Relaxed structures from a DFT study of the etch step (*P)2(*PH)GaF → the surface without it + GaF(g) (GaF leaving; once the site has reacted with 1 HF) on bare GaP(110)

They can include metastable forms and reference structures, such as a clean host or a free molecule. Learned potentials proposed many of the starting structures, and made any amorphous part.

A slab (1 F, 30 Ga, 1 H and 30 P atoms), relaxed in r2SCAN+rVV10 with the first 24 atoms held:
62
Lattice="11.5331 0 0 0 10.8735 0 0 0 22.5" pbc="T T F"
P 1.923 1.507 6
P 5.767 1.509 6
P 9.61 1.507 6
P 1.922 6.945 6.001
P 5.767 6.945 6
P 9.611 6.945 6.001
Ga 0 0.376 6.609
Ga 3.845 0.375 6.609
Ga 7.688 0.375 6.609
Ga 0 5.812 6.609
Ga 3.845 5.813 6.609
Ga 7.689 5.813 6.609
Ga 1.923 2.694 8.055
Ga 5.767 2.695 8.055
Ga 9.611 2.694 8.055
P 0 4.058 8.123
P 3.844 4.06 8.124
P 7.689 4.06 8.124
Ga 1.922 8.131 8.055
Ga 5.767 8.131 8.055
Ga 9.611 8.131 8.055
P 0 9.496 8.125
P 3.844 9.496 8.125
P 7.689 9.496 8.125
P 1.915 1.38 10.042
P 5.762 1.387 10.048
P 9.615 1.375 10.044
Ga 3.828 5.437 10.042
Ga 7.706 5.443 10.037
P 5.769 6.797 10.025
Ga 3.836 0.006 10.052
Ga 7.686 0.008 10.054
Ga 0.006 5.429 10.052
P 1.917 6.821 10.053
P 9.62 6.821 10.053
Ga 0.003 10.865 10.058
P 3.831 4.026 11.946
P 7.688 4.035 11.937
Ga 5.732 8.227 11.897
Ga 9.627 2.679 12.036
P 0.017 4.044 11.969
Ga 1.95 8.158 12.03
Ga 9.611 8.15 12.032
P 0.006 9.504 12.002
P 7.691 9.519 12
P 3.831 9.557 11.971
Ga 1.925 2.623 12.076
Ga 5.757 2.649 12.077
Ga 0.037 0.395 13.538
Ga 7.673 0.423 13.529
Ga 3.641 5.714 13.484
Ga 7.855 5.719 13.477
Ga 0.005 5.788 13.486
P 5.746 6.728 13.792
Ga 3.883 0.123 13.869
P 1.959 1.49 14.123
P 5.765 1.535 14.117
P 9.625 1.521 14.095
P 1.878 6.983 14.134
P 9.64 6.964 14.125
H 5.714 7.623 14.886
F 4.025 9.723 15.132

A slab (1 F, 30 Ga, 1 H and 30 P atoms), relaxed in r2SCAN+rVV10 with the first 24 atoms held:
62
Lattice="11.5331 0 0 0 10.8735 0 0 0 22.5" pbc="T T F"
P 1.923 1.507 6
P 5.767 1.509 6
P 9.61 1.507 6
P 1.922 6.945 6.001
P 5.767 6.945 6
P 9.611 6.945 6.001
Ga 0 0.376 6.609
Ga 3.845 0.375 6.609
Ga 7.688 0.375 6.609
Ga 0 5.812 6.609
Ga 3.845 5.813 6.609
Ga 7.689 5.813 6.609
Ga 1.923 2.694 8.055
Ga 5.767 2.695 8.055
Ga 9.611 2.694 8.055
P 0 4.058 8.123
P 3.844 4.06 8.124
P 7.689 4.06 8.124
Ga 1.922 8.131 8.055
Ga 5.767 8.131 8.055
Ga 9.611 8.131 8.055
P 0 9.496 8.125
P 3.844 9.496 8.125
P 7.689 9.496 8.125
Ga 7.696 0.002 10.04
P 1.923 1.381 10.044
P 5.761 1.362 10.024
P 9.616 1.377 10.047
Ga 0.002 5.428 10.048
Ga 3.84 5.444 10.049
Ga 7.691 5.448 10.044
P 1.915 6.818 10.047
P 9.619 6.816 10.041
P 5.765 6.825 10.056
Ga 0.008 10.87 10.055
Ga 3.828 10.863 10.062
Ga 5.754 2.744 11.93
P 7.694 9.471 11.948
Ga 9.617 2.694 12.029
P 0.01 4.044 11.967
P 3.825 4.067 11.981
P 7.695 4.06 11.967
Ga 1.937 8.134 12.038
Ga 9.632 8.124 12.029
P 0.009 9.509 11.99
P 3.833 9.523 11.977
Ga 1.927 2.655 12.055
Ga 5.729 8.138 12.056
Ga 7.845 0.299 13.482
Ga 0.03 0.384 13.53
Ga 0.008 5.803 13.477
Ga 3.839 5.834 13.499
Ga 7.681 5.827 13.473
P 5.749 1.272 13.797
Ga 3.66 0.03 13.879
P 1.911 1.545 14.126
P 9.638 1.534 14.124
P 9.615 6.938 14.08
P 1.911 6.951 14.098
P 5.771 6.953 14.109
H 5.896 2.15 14.896
F 3.833 9.845 15.291

A slab (29 Ga, 1 H and 30 P atoms), relaxed in r2SCAN+rVV10 with the first 24 atoms held:
60
Lattice="11.5331 0 0 0 10.8735 0 0 0 22.5" pbc="T T F"
P 1.923 1.507 6
P 5.767 1.509 6
P 9.61 1.507 6
P 1.922 6.945 6.001
P 5.767 6.945 6
P 9.611 6.945 6.001
Ga 0 0.376 6.609
Ga 3.845 0.375 6.609
Ga 7.688 0.375 6.609
Ga 0 5.812 6.609
Ga 3.845 5.813 6.609
Ga 7.689 5.813 6.609
Ga 1.923 2.694 8.055
Ga 5.767 2.695 8.055
Ga 9.611 2.694 8.055
P 0 4.058 8.123
P 3.844 4.06 8.124
P 7.689 4.06 8.124
Ga 1.922 8.131 8.055
Ga 5.767 8.131 8.055
Ga 9.611 8.131 8.055
P 0 9.496 8.125
P 3.844 9.496 8.125
P 7.689 9.496 8.125
Ga 3.811 0.01 10.034
Ga 7.677 -0.001 10.049
P 1.899 1.355 9.951
P 5.757 1.367 10.046
P 9.603 1.382 10.048
P 1.964 6.787 10.03
P 9.631 6.768 10.028
Ga 11.502 10.86 10.026
Ga 0.053 5.388 10.078
Ga 3.897 5.421 10.076
Ga 7.672 5.464 10.066
P 5.738 6.929 10.142
P 11.453 9.377 11.857
Ga 2.119 2.482 11.985
Ga 9.735 2.69 12.043
P 0.173 3.952 12.003
P 3.937 3.991 12.005
P 7.771 4.044 11.968
Ga 1.887 8.119 11.977
Ga 9.527 8.067 11.998
P 7.683 9.546 12.006
Ga 5.885 2.63 12.051
P 3.538 9.818 12.114
Ga 5.635 8.356 12.214
Ga 0.296 0.197 13.347
Ga 7.679 5.827 13.447
Ga 8.06 0.414 13.515
P 2.608 0.579 13.504
Ga 0.027 5.766 13.451
Ga 3.835 5.803 13.457
P 6.045 1.374 14.048
P 1.92 6.945 14.049
P 10.022 1.47 14.088
P 5.741 6.942 14.106
P 9.627 6.903 14.06
H 6.629 2.473 14.747

A molecule (1 F and 1 Ga atoms), relaxed in r2SCAN+rVV10:
2
pbc="F F F"
Ga -0.016 0.309 -0.833
F 0.016 -0.309 0.833
